Calculated properties

Calculations on Cu2AgCo in Pmm2 with r²SCAN+rVV10 yield a net magnetic moment μ of 0.42 μB per atom.